DFT results

HSE predicts that ScB9N (space group R-3m) has a calculated band gap of 0.0 eV.
r²SCAN gives Mn6N (space group C2/m) an elastic constant (C46) of 4.2 GPa.